[hybrid DFT (HSE06)] Ni2Ti13 (010) surface (P-1, #2), d_slab = 12.8 Å: density of states within about 0.2 eV of the Fermi level = 0.585 states/eV per atom
[DFT (r2SCAN)] Pt3SeTe5 (P31m), (10-10) surface, 6.0 Å film: density of states within about 0.2 eV of the Fermi level = 0.672 states/eV per atom
[hybrid DFT (HSE06)] Sn4Ir (100) surface (P4/nbm, #125), d_slab = 12.7 Å (remark: doubtful): density of states within about 0.2 eV of the Fermi level = 0.420 states/eV per atom
[DFT (LDA)] CuAuPt4 (110) surface (P4/mmm, #123), d_slab = 7.8 Å: density of states within about 0.2 eV of the Fermi level = 1.245 states/eV per atom